Calculated properties

## orthorhombic Ir$_{2}$Ca$_{3}$As$_{3}$ (No. 63)
DFT-r2SCAN results
states at the Fermi level: 0.46 per eV per atom

## tetragonal Ga$_{4}$Zn$_{3}$AuBa$_{2}$ (No. 115)
DFT-r2SCAN results
states at the Fermi level: 0.47 per eV per atom

## orthorhombic GaNiY$_{2}$Ge$_{5}$ (No. 38)
DFT-r2SCAN results
states at the Fermi level: 0.36 per eV per atom

## tetragonal Sn$_{3}$NiBa (No. 107)
DFT-r2SCAN results
states at the Fermi level: 0.38 per eV per atom

## LaY2Bi3 (Immm)
r2SCAN+rVV10 results
states at the Fermi level: 0.11 per eV per atom

## YSc2Cu (Cmcm)
DFT-r2SCAN results
states at the Fermi level: 0.70 per eV per atom

## hexagonal Al$_{3}$MnCa$_{3}$Si$_{2}$ (No. 189)
DFT-r2SCAN results
states at the Fermi level: 0.28 per eV per atom

## cubic AlPtFe$_{2}$ (No. 216)
DFT-r2SCAN results
states at the Fermi level: 0.47 per eV per atom